Calculated properties

At the transition-state theory with Eckart tunneling on ωB97M-V//ωB97X-D3(BJ) level, the vapor-phase oxidative addition (OA) step IrH(CO)$_3$ + SiH$_2$Cl$_2$ → IrH(SiH$_2$Cl)Cl(CO)$_3$ (remark: this method missed its lab check on rates; may be far slower at low pressure) shows a common logarithm of the high-pressure limiting rate coefficient in cm³ molecule⁻¹ s⁻¹ at 100 °C of -23.1, a common logarithm of the high-pressure limiting rate coefficient in cm³ molecule⁻¹ s⁻¹ at 200 °C of -21.5, a common logarithm of the high-pressure limiting rate coefficient in cm³ molecule⁻¹ s⁻¹ at 300 °C of -20.5 and a common logarithm of the high-pressure limiting rate coefficient in cm³ molecule⁻¹ s⁻¹ at 400 °C of -19.7.
According to transition-state theory with Eckart tunneling on PBE0-D3(BJ)//ωB97X-D3(BJ), CpMo(CO)2(allyl)(g) + BCl$_3$(g) → CpMoCl(CO)2(g) + BCl$_2$CH$_2$CHCH$_2$(g) (remark: not checked against measurements) has a common logarithm of the high-pressure limiting rate coefficient in cm³ molecule⁻¹ s⁻¹ at 100 °C of -23.4, a common logarithm of the high-pressure limiting rate coefficient in cm³ molecule⁻¹ s⁻¹ at 200 °C of -21.7, a common logarithm of the high-pressure limiting rate coefficient in cm³ molecule⁻¹ s⁻¹ at 300 °C of -20.6 and a common logarithm of the high-pressure limiting rate coefficient in cm³ molecule⁻¹ s⁻¹ at 400 °C of -19.8.
According to transition-state theory with Eckart tunneling on PBE0-D3(BJ)//ωB97X-D3(BJ), the protonolysis reaction MoOCl$_3$(g) + HCOOH(g) → MoO(HCOO)Cl$_2$(g) + HCl(g) (remark: the same calculation in ωB97M-V missed its lab check on rates; overstated, as the saddle lies below the reactants) has a common logarithm of the high-pressure limiting rate coefficient in cm³ molecule⁻¹ s⁻¹ at 100 °C of -15.1, a common logarithm of the high-pressure limiting rate coefficient in cm³ molecule⁻¹ s⁻¹ at 200 °C of -15.2, a common logarithm of the high-pressure limiting rate coefficient in cm³ molecule⁻¹ s⁻¹ at 300 °C of -15.1 and a common logarithm of the high-pressure limiting rate coefficient in cm³ molecule⁻¹ s⁻¹ at 400 °C of -15.1.
At the transition-state theory with Eckart tunneling on PW6B95-D3(BJ)//ωB97X-D3(BJ) level, the reaction Mo(C3H5)(C5H5)(CO)2 + SiH$_2$Cl$_2$ → MoH(C5H5)(CO)2 + SiHCl$_2$CH$_2$CHCH$_2$ in the gas phase (remark: not checked against measurements; part of the path wasn't followed, so the barrier may be higher) shows a common logarithm of the high-pressure limiting rate coefficient in cm³ molecule⁻¹ s⁻¹ at 100 °C of -34.4, a common logarithm of the high-pressure limiting rate coefficient in cm³ molecule⁻¹ s⁻¹ at 200 °C of -30.4, a common logarithm of the high-pressure limiting rate coefficient in cm³ molecule⁻¹ s⁻¹ at 300 °C of -27.8 and a common logarithm of the high-pressure limiting rate coefficient in cm³ molecule⁻¹ s⁻¹ at 400 °C of -25.9.
According to transition-state theory with Eckart tunneling on PBE0-D3(BJ)//ωB97X-D3(BJ), the gas-phase abstraction by NH$_2$ from Cu(iPr-amd), giving Cu(CH$_3$CH(CH$_2$)NC(CH$_3$)NCH(CH$_3$)CH$_3$) and NH$_3$ (iPr-amd: N,N'-diisopropylacetamidinate) (remark: not checked against measurements; overstated, as the saddle lies below the reactants; the pair may be trapped as a complex) has a common logarithm of the high-pressure limiting rate coefficient in cm³ molecule⁻¹ s⁻¹ at 100 °C of -9.2, a common logarithm of the high-pressure limiting rate coefficient in cm³ molecule⁻¹ s⁻¹ at 200 °C of -9.2, a common logarithm of the high-pressure limiting rate coefficient in cm³ molecule⁻¹ s⁻¹ at 300 °C of -9.2 and a common logarithm of the high-pressure limiting rate coefficient in cm³ molecule⁻¹ s⁻¹ at 400 °C of -9.1.
At the transition-state theory with Eckart tunneling on ωB97M-V//ωB97X-D3(BJ) level, the gas-phase protolysis MoHCp(CO)3 + N2H4 → MoH(NH2NH)(CO)3 + CpH (remark: this method missed its lab check on rates) shows a common logarithm of the high-pressure limiting rate coefficient in cm³ molecule⁻¹ s⁻¹ at 100 °C of -35.6, a common logarithm of the high-pressure limiting rate coefficient in cm³ molecule⁻¹ s⁻¹ at 200 °C of -31.2, a common logarithm of the high-pressure limiting rate coefficient in cm³ molecule⁻¹ s⁻¹ at 300 °C of -28.3 and a common logarithm of the high-pressure limiting rate coefficient in cm³ molecule⁻¹ s⁻¹ at 400 °C of -26.3.
At the transition-state theory with Eckart tunneling on ωB97M-V//ωB97X-D3(BJ) level, the gas-phase protolysis SiH3N(CH3)2 + (CH3)2NNH2 → SiH3NHN(CH3)2 + HN(CH3)2 (remark: this method missed its lab check on rates) shows a common logarithm of the high-pressure limiting rate coefficient in cm³ molecule⁻¹ s⁻¹ at 100 °C of -28.8, a common logarithm of the high-pressure limiting rate coefficient in cm³ molecule⁻¹ s⁻¹ at 200 °C of -26.2, a common logarithm of the high-pressure limiting rate coefficient in cm³ molecule⁻¹ s⁻¹ at 300 °C of -24.4 and a common logarithm of the high-pressure limiting rate coefficient in cm³ molecule⁻¹ s⁻¹ at 400 °C of -23.2.
According to transition-state theory with Eckart tunneling on PW6B95-D3(BJ)//ωB97X-D3(BJ), the reaction of Mo(N(CH$_3$)$_2$)4 with Si$_2$H$_6$ in the gas phase to give MoH(N(CH$_3$)$_2$)3 and CH$_3$N(CH$_3$)SiH$_2$SiH$_3$ (remark: not checked against measurements; needs a change of spin, so may be far slower) has a common logarithm of the limiting high-pressure second-order rate constant in cm³/(molecule·s) at 100 °C via the singlet pathway of -18.6, a common logarithm of the limiting high-pressure second-order rate constant in cm³/(molecule·s) at 200 °C via the singlet pathway of -17.9, a common logarithm of the limiting high-pressure second-order rate constant in cm³/(molecule·s) at 300 °C via the singlet pathway of -17.4 and a common logarithm of the limiting high-pressure second-order rate constant in cm³/(molecule·s) at 400 °C via the singlet pathway of -17.1.
At the transition-state theory with Eckart tunneling on PW6B95-D3(BJ)//ωB97X-D3(BJ) level, Cu(dmap)2 + CH$_3$ → Cu(CH$_3$N(CH$_3$)CHCH(CH$_3$)O)(dmap) + CH$_4$ (gas-phase abstraction) (dmap: 1-dimethylamino-2-propoxide) (remark: not checked against measurements) shows a common logarithm of the high-pressure limiting rate coefficient in cm³ molecule⁻¹ s⁻¹ at 100 °C of -32.4, a common logarithm of the high-pressure limiting rate coefficient in cm³ molecule⁻¹ s⁻¹ at 200 °C of -28.4, a common logarithm of the high-pressure limiting rate coefficient in cm³ molecule⁻¹ s⁻¹ at 300 °C of -25.8 and a common logarithm of the high-pressure limiting rate coefficient in cm³ molecule⁻¹ s⁻¹ at 400 °C of -24.0.
At the transition-state theory with Eckart tunneling on CCSD(T)//ωB97X-D3(BJ) level, the gas-phase ligand exchange GaF3 + SiH2I2 → GaF2I + SiH2FI (remark: not checked against measurements; overstated, as the saddle lies below the reactants; its basis overbinds saddles with such heavy atoms, so the barrier is probably too low) shows a common logarithm of the high-pressure limiting rate coefficient in cm³ molecule⁻¹ s⁻¹ at 100 °C of -9.8, a common logarithm of the high-pressure limiting rate coefficient in cm³ molecule⁻¹ s⁻¹ at 200 °C of -10.5, a common logarithm of the high-pressure limiting rate coefficient in cm³ molecule⁻¹ s⁻¹ at 300 °C of -11.2 and a common logarithm of the high-pressure limiting rate coefficient in cm³ molecule⁻¹ s⁻¹ at 400 °C of -11.6.
At the transition-state theory with Eckart tunneling on PBE0-D3(BJ)//ωB97X-D3(BJ) level, the homogeneous gas reaction SiHCl$_3$ + GeH$_3$ → SiHCl$_2$ + GeH$_3$Cl (abstraction route) shows a common logarithm of the high-pressure limiting rate coefficient in cm³ molecule⁻¹ s⁻¹ at 100 °C of -22.4, a common logarithm of the high-pressure limiting rate coefficient in cm³ molecule⁻¹ s⁻¹ at 200 °C of -20.3, a common logarithm of the high-pressure limiting rate coefficient in cm³ molecule⁻¹ s⁻¹ at 300 °C of -18.9 and a common logarithm of the high-pressure limiting rate coefficient in cm³ molecule⁻¹ s⁻¹ at 400 °C of -17.9.
According to transition-state theory with Eckart tunneling on PBE0-D3(BJ)//ωB97X-D3(BJ), the ligand redistribution TiH$_3$I(g) + SiH$_4$(g) → TiH$_4$(g) + SiH$_3$I(g) (remark: not checked against measurements) has a common logarithm of the high-pressure limiting rate coefficient in cm³ molecule⁻¹ s⁻¹ at 100 °C of -26.5, a common logarithm of the high-pressure limiting rate coefficient in cm³ molecule⁻¹ s⁻¹ at 200 °C of -22.9, a common logarithm of the high-pressure limiting rate coefficient in cm³ molecule⁻¹ s⁻¹ at 300 °C of -20.5 and a common logarithm of the high-pressure limiting rate coefficient in cm³ molecule⁻¹ s⁻¹ at 400 °C of -18.9.
According to transition-state theory with Eckart tunneling on PW6B95-D3(BJ)//ωB97X-D3(BJ), the gas-phase reaction of RuF₅ with (CH₃)₂NNH₂ to form Ru(CH₃N(CH₃)NH)F₄ by proton transfer and HF elimination (remark: the same calculation in ωB97M-V missed its lab check on rates; in ωB97M-V at 300 °C it's limited by collisions, so only an upper bound; needs a change of spin, so may be far slower; overstated, as the saddle lies below the reactants) has a base-10 logarithm of the bimolecular rate constant in cm³/(molecule·s) at 100 °C for the quartet pathway in the high-pressure limit of -9.5, a base-10 logarithm of the bimolecular rate constant in cm³/(molecule·s) at 200 °C for the quartet pathway in the high-pressure limit of -9.4, a base-10 logarithm of the bimolecular rate constant in cm³/(molecule·s) at 300 °C for the quartet pathway in the high-pressure limit of -9.4 and a base-10 logarithm of the bimolecular rate constant in cm³/(molecule·s) at 400 °C for the quartet pathway in the high-pressure limit of -9.4.
At the transition-state theory with Eckart tunneling on PW6B95-D3(BJ)//ωB97X-D3(BJ) level, the homogeneous gas reaction SiCl(CH$_3$)$_3$ + CF$_3$ → SiCl(CH$_2$)(CH$_3$)$_2$ + CHF$_3$ (abstraction route) shows a common logarithm of the high-pressure limiting rate coefficient in cm³ molecule⁻¹ s⁻¹ at 100 °C of -17.8, a common logarithm of the high-pressure limiting rate coefficient in cm³ molecule⁻¹ s⁻¹ at 200 °C of -17.1, a common logarithm of the high-pressure limiting rate coefficient in cm³ molecule⁻¹ s⁻¹ at 300 °C of -16.6 and a common logarithm of the high-pressure limiting rate coefficient in cm³ molecule⁻¹ s⁻¹ at 400 °C of -16.2.
According to transition-state theory with Eckart tunneling on r²SCAN-D4//ωB97X-D3(BJ), the gas-phase protolysis Ta(CH3O)5 + N2H4 → Ta(NH2NH)(CH3O)4 + CH3OH (remark: the same calculation in ωB97M-V missed its lab check on rates) has a common logarithm of the high-pressure limiting rate coefficient in cm³ molecule⁻¹ s⁻¹ at 100 °C of -15.8, a common logarithm of the high-pressure limiting rate coefficient in cm³ molecule⁻¹ s⁻¹ at 200 °C of -15.6, a common logarithm of the high-pressure limiting rate coefficient in cm³ molecule⁻¹ s⁻¹ at 300 °C of -15.5 and a common logarithm of the high-pressure limiting rate coefficient in cm³ molecule⁻¹ s⁻¹ at 400 °C of -15.3.
At the transition-state theory with Eckart tunneling on ωB97M-V//ωB97X-D3(BJ) level, the gas-phase protolysis SiI(OCH3)3 + HI → SiI2(OCH3)2 + CH3OH (remark: this method missed its lab check on rates) shows a common logarithm of the high-pressure limiting rate coefficient in cm³ molecule⁻¹ s⁻¹ at 100 °C of -26.2, a common logarithm of the high-pressure limiting rate coefficient in cm³ molecule⁻¹ s⁻¹ at 200 °C of -23.7, a common logarithm of the high-pressure limiting rate coefficient in cm³ molecule⁻¹ s⁻¹ at 300 °C of -21.9 and a common logarithm of the high-pressure limiting rate coefficient in cm³ molecule⁻¹ s⁻¹ at 400 °C of -20.7.
At the transition-state theory with Eckart tunneling on ωB97M-V//ωB97X-D3(BJ) level, Ir(EtCp)(CO)2 + OH → Ir(cyclo[C(CH$_2$CH$_2$)CHCHCHCH])(CO)$_2$ + H$_2$O in the gas phase (remark: not checked against measurements) shows a common logarithm of the high-pressure limiting rate coefficient in cm³ molecule⁻¹ s⁻¹ at 100 °C of -13.0, a common logarithm of the high-pressure limiting rate coefficient in cm³ molecule⁻¹ s⁻¹ at 200 °C of -13.1, a common logarithm of the high-pressure limiting rate coefficient in cm³ molecule⁻¹ s⁻¹ at 300 °C of -13.1 and a common logarithm of the high-pressure limiting rate coefficient in cm³ molecule⁻¹ s⁻¹ at 400 °C of -13.1.
According to transition-state theory with Eckart tunneling on PW6B95-D3(BJ)//ωB97X-D3(BJ), the gas-phase reaction Si(CH$_3$)$_3$(N(CH$_3$)$_2$) + HBr → SiBr(CH$_3$)$_3$ + HN(CH$_3$)$_2$ (remark: the same calculation in ωB97M-V missed its lab check on rates; overstated, as the saddle lies below the reactants) has a common logarithm of the high-pressure limiting rate coefficient in cm³ molecule⁻¹ s⁻¹ at 100 °C of -15.5, a common logarithm of the high-pressure limiting rate coefficient in cm³ molecule⁻¹ s⁻¹ at 200 °C of -15.3, a common logarithm of the high-pressure limiting rate coefficient in cm³ molecule⁻¹ s⁻¹ at 300 °C of -15.1 and a common logarithm of the high-pressure limiting rate coefficient in cm³ molecule⁻¹ s⁻¹ at 400 °C of -15.0.
At the transition-state theory with Eckart tunneling on CCSD(T)//ωB97X-D3(BJ) (ωB97X-V for some structures) level, the gas-phase protolysis MoH2(O)Cl2 + H2 → MoH3(O)Cl + HCl (remark: the same calculation in ωB97M-V missed its lab check on rates; its basis overbinds saddles with such heavy atoms, so the barrier is probably too low) shows a common logarithm of the high-pressure limiting rate coefficient in cm³ molecule⁻¹ s⁻¹ at 100 °C of -30.3, a common logarithm of the high-pressure limiting rate coefficient in cm³ molecule⁻¹ s⁻¹ at 200 °C of -26.4, a common logarithm of the high-pressure limiting rate coefficient in cm³ molecule⁻¹ s⁻¹ at 300 °C of -24.0 and a common logarithm of the high-pressure limiting rate coefficient in cm³ molecule⁻¹ s⁻¹ at 400 °C of -22.2.
At the transition-state theory with Eckart tunneling on PBE0-D3(BJ)//ωB97X-D3(BJ) level, the protonolysis reaction SiCl(CH$_3$)$_2$(OH)(g) + H$_2$O(g) → SiCl(CH$_3$)(OH)$_2$(g) + CH$_4$(g) (remark: the same calculation in ωB97M-V missed its lab check on rates) shows a common logarithm of the high-pressure limiting rate coefficient in cm³ molecule⁻¹ s⁻¹ at 100 °C of -36.0, a common logarithm of the high-pressure limiting rate coefficient in cm³ molecule⁻¹ s⁻¹ at 200 °C of -31.6, a common logarithm of the high-pressure limiting rate coefficient in cm³ molecule⁻¹ s⁻¹ at 300 °C of -28.7 and a common logarithm of the high-pressure limiting rate coefficient in cm³ molecule⁻¹ s⁻¹ at 400 °C of -26.6.
According to transition-state theory with Eckart tunneling on PBE0-D3(BJ)//ωB97X-D3(BJ), the protonolysis reaction AlFI$_2$(g) + HI(g) → AlI$_3$(g) + HF(g) (remark: the same calculation in ωB97M-V missed its lab check on rates) has a common logarithm of the high-pressure limiting rate coefficient in cm³ molecule⁻¹ s⁻¹ at 100 °C of -13.5, a common logarithm of the high-pressure limiting rate coefficient in cm³ molecule⁻¹ s⁻¹ at 200 °C of -13.2, a common logarithm of the high-pressure limiting rate coefficient in cm³ molecule⁻¹ s⁻¹ at 300 °C of -13.2 and a common logarithm of the high-pressure limiting rate coefficient in cm³ molecule⁻¹ s⁻¹ at 400 °C of -13.2.
According to transition-state theory with Eckart tunneling on CCSD(T)//ωB97X-D3(BJ), the protonolysis reaction Al(CH$_3$)$_2$Cl(g) + PH$_3$(g) → Al(CH$_3$)(PH$_2$)Cl(g) + CH$_4$(g) (remark: the same calculation in ωB97M-V missed its lab check on rates) has a common logarithm of the high-pressure limiting rate coefficient in cm³ molecule⁻¹ s⁻¹ at 100 °C of -28.1, a common logarithm of the high-pressure limiting rate coefficient in cm³ molecule⁻¹ s⁻¹ at 200 °C of -25.1, a common logarithm of the high-pressure limiting rate coefficient in cm³ molecule⁻¹ s⁻¹ at 300 °C of -23.0 and a common logarithm of the high-pressure limiting rate coefficient in cm³ molecule⁻¹ s⁻¹ at 400 °C of -21.5.